Simulation summary

Calculations on ordered Ga₁.₅Al₀.₅O₃ in #146 (+1.5% uniaxial strain along [0001], other dimensions held) with DFT-PBEsol yield a lowest ω_opt(Γ) (< 0 if imaginary) of 159.2 cm⁻¹, a one-third of the trace of the high-frequency dielectric tensor of 4.099, a long-wavelength index of refraction (isotropic average) of 2.025 and a n_e − n_o of -0.016. With Vashishta (force field), we obtain for ZB InP (+2% uniaxial strain along [111], other dimensions held) a lowest ω_opt(Γ) (< 0 if imaginary) of 301.5 cm⁻¹.